crystal	method	remark	result
the reaction Co(cyclo[CCHCHCHCH])* → Co* + cyclo[CCHCHCHCH]* on Co(0001)	rev-vdW-DF2	the saddle has no imaginary mode on a rigid slab	r(Co···C) of the scissile bond in the transition structure 3.24 angstrom; transition-state net Bader charge of the adsorbate -0.61 e; change in forward activation energy on including zero-point energy -0.03 eV
the reaction Co(CH3)Cl* + H* → CoCl* + CH4* on Al/Co-terminated CoAl(110)	rev-vdW-DF2	the saddle is only one stage's, and another may be higher; DFT didn't follow the whole path	r(Co···C) of the scissile bond in the transition structure 2.01 angstrom; length of the forming C-H bond in the transition state 1.51 angstrom; ν‡ (magnitude of the imaginary frequency, fixed slab) 725 1/cm; transition-state net Bader charge of the adsorbate -0.99 e; change in forward activation energy on including zero-point energy 0.01 eV